Simulation summary

- MnP2FeO6 (space group R3): PW91 calculated band gap 0.90 eV
- CuAu-I AlGaAs2: MS2 calculated band gap 1.45 eV
- AlAgLi2N2 (space group Pmn21), at 6 GPa: GGA-PBE calculated band gap 0.32 eV
- ZrHfGe2O8 (space group I-4), +0.8% (001) biaxial strain: GGA-PBE calculated band gap 3.74 eV
- SnTiPb2O6 (space group P4/mmm), at 15 GPa: DFT-LDA calculated band gap 1.77 eV
- α-MoSi2 (space group I4/mmm): DFT-LDA calculated band gap 0.00 eV
- SnInTe2 (space group P4/mmm), -0.5% (001) biaxial strain: GGA-PBEsol calculated band gap 0.00 eV
- Ni3SO6 (space group R3): GGA-PBE (remark: not the ground state) calculated band gap 0.47 eV
- MoWSTe3 (space group P3m1), +2% [11-20] uniaxial strain, lateral dimensions fixed: rev-vdW-DF2 calculated band gap 0.30 eV
- NaK5Se3 (space group P-62m): r²SCAN calculated band gap 1.60 eV
- Zn2TeSe (space group P-4m2), +1% (100) biaxial strain: GW (G0W0 from PBE) calculated band gap 1.50 eV [experiment: unstrained ZnSe0.5Te0.5 (alloy, F-43m): band gap 2.12 eV]
- MoWTaP3 (space group P-6m2), P-6m2 chemical order, 14% hetero-pairs: GGA-PBEsol calculated band gap 0.00 eV
- titanium aluminide (TiAl) (space group P-6m2), -1.6% (11-20) biaxial strain: GGA-PBEsol calculated band gap 0.00 eV [experiment: unstrained TiAl (phase not stated): band gap 0 eV (metallic, no gap)]
- Al2GaInO6 (space group Cm), -3% [100] uniaxial strain, lateral dimensions fixed: GGA-PBE calculated band gap 2.34 eV
- SnSi3 (space group P-4m2): DFT-LDA (remark: doubtful: the gap is so narrow that the bands may be crossed or inverted) calculated band gap 0.10 eV
- TiSi2O6 (space group C222), -2.25% (100) biaxial strain: GGA-PBEsol calculated band gap 4.35 eV